{"formula": "MgZrTiO5", "sg": "Cm", "case": "neutral O vacancy (site 5 of 10), 48-atom cell", "xc": "HSE06", "calculated widest gap in the density of states around EF [eV]": 3.276, "calculated occupied-unoccupied gap [eV]": 1.424}
{"formula": "AlNbCN", "sg": "P3m1", "case": "point defect V(Nb)^{×} (next to 4 C), 36-atom supercell, elemental reference states", "xc": "r2SCAN+SOC", "remark": "doubtful: it includes the strain energy of another functional's geometry", "energy of formation [eV]": 6.17}